DFT results

bare (0001) face of ruthenium, reaction CoCp(CO)2 → Co(C5H5)(CO)* + CO* (CoCp(CO)2 = dicarbonyl(cyclopentadienyl)cobalt) at a full inhibitor layer of butanethiol (bound by BuSH → C4H9S* + ½ H2; 5.7 per nm²), less one molecule per cell,, 1.57 nm² cell / r2SCAN+rVV10 (remark: the inhibitors move aside, over an unknown barrier) / d(Co–C) of the reacting pair at the TS: 2.45 Å / d(Co–Ru) of the reacting pair at the TS: 2.53 Å / d(C–Ru) of the reacting pair at the TS: 1.87 Å